First-principles data

Mg2HgZn2O5 in R3m | MACE-MPA-0 (machine-learned potential) (remark: without LO-TO splitting) | top zone-centre optical mode: 550 cm^-1
zircon-type LuPO4 in I41/amd, at 16 GPa | DFT (r2SCAN) | calculated bandgap: 7.4 eV [measured: LuPO4 (I41/amd) at ambient pressure: band gap 8.27 eV (approximate value)]
HgNi in Pm-3m, (001) biaxial strain, ε = -2.25% | hybrid DFT (HSE06) | lowest optical phonon frequency at Γ (imaginary shown as negative): 173.2 cm^-1
calcium nitride bromide in R-3m | DFT (PBEsol) | formation enthalpy: -1.6 eV/atom
Ga4Sn2TeS in I-4 | hybrid DFT (HSE06) | calculated bandgap: 0.5 eV
CaZnSbH in R-3m | PET-MAD-S 1.6 (machine-learned potential) | bulk modulus K: 45 GPa
GaSeS in Pmna | PBEsol+D3(BJ) | calculated bandgap: 1.3 eV
La2InCd in P4/mmm | DFT (PBEsol) | V/N: 29 Å³ per atom